CuAl2-type NiZr2 was studied in WC, where its density of states within about 0.4 eV of the Fermi level equals 1.168 states/eV per atom. Within r2SCAN+rVV10, rubidium iron selenide (RbFeSe2) in C2/c, No. 15 (remark: doubtful: it includes the strain energy of another functional's geometry) is found to have a formation energy of -0.9 eV/atom. Within r²SCAN, As7NSi4 in R3, No. 146 is found to have a formation energy of 0.1 eV/atom. intermetallic CoNiAg in Imm2, No. 44 (at the lattice parameters of CoNiCu) was studied in r²SCAN, where its mean distance to the nearest neighbour equals 2.423 Å and its mean distance from the Ag site to its 12 nearest neighbours equals 2.497 Å. Within GGA-PBEsol, indium nickel bismuth antimonide (In4Ni4BiSb3) in P-43m, No. 215 is found to have a bulk modulus of 92 GPa. gallium aluminum phosphide (GaAl2P3) in I-4m2, No. 119 ((001) biaxial strain, ε = +2%) was studied in MS-B86bl, where its calculated smallest direct gap equals 1.864 eV. CdSSe2Zn2 in Imm2, No. 44 was studied in r2SCAN+D4, where its volume equals 23 Å³/atom. beta-hafnium molybdate in C2/c, No. 15 ((001) biaxial strain, ε = -1%) was studied in r²SCAN (remark: without LO-TO splitting), where its highest zone-center phonon frequency equals 1026 cm-1. potassium scandium chloride (K3ScCl6) in R-3, No. 148 was studied in LDA, where its hole mass (harmonic mean over directions) equals 1.192 m_e, its shear modulus (Hill average) equals 5.68 GPa, its Young's modulus (Hill average) equals 15.66 GPa, its elastic constant C11 equals 39.75 GPa and its elastic constant C12 equals 23.09 GPa. Within HSEsol, Ta5Pt in Cmmm is found to have a density of states within about 0.2 eV of the Fermi level of 0.487 states/eV per atom. Within r²SCAN, magnesium zinc oxide (Mg2ZnO3) in I4/mmm, No. 139 (-2.4% uniaxial strain parallel to [110]) is found to have a volume of 9 Å³/atom. francium thallium indium chloride (Fr2TlInCl6) in Fm-3m, No. 225 was studied in PET-MAD-S 1.6+D3(BJ) (machine-learned potential), where its volume equals 33 Å³/atom.